Computed values

beta-Si3N4 in P63/m, no. 176, P substitutional on Si adjacent to a H interstitial defect, total magnetization (μB): 0 for q = 0, 1 for q = -1
functional: HISS + one-dimensional multiphonon theory with HSE06 coupling
remark: it has rearranged away from the named sites; one charge is never the lowest (negative U); from an extrapolated curve; such values missed their lab check badly, and real capture can be far faster
direct multiphonon electron capture cross-section at 300 K, charge state 0: 2.1e-15 cm²

O* on Si-terminated TaSi2(10-12), O coverage 4.9 atoms/nm² (5 per cell), most weakly bound adatom at its most stable site, the rest staying adsorbed
functional: rev-vdW-DF2
O local vibrational mode (LVM) frequency, lowest of three, host frozen: 314 cm-1
middle of the three vibrational frequencies of O (host atoms fixed): 378 cm-1
ν_max(O) (highest of 3 modes, fixed host): 553 cm-1